SiH4 on the α-cristobalite SiO2(101) facet with 4.9 F atoms per nm², coverage 0.61 per nm², intact / r2SCAN+rVV10 / deformation energy of the surface 0.00 eV / adsorbate deformation energy 0.00 eV / interaction energy of the deformed adsorbate and surface -0.20 eV / nonlocal correlation contribution to the adsorption energy (dispersion) -0.12 eV / change in zero-point vibrational energy on adsorption 0.03 eV / highest harmonic wavenumber of the adsorbate 2250 cm^-1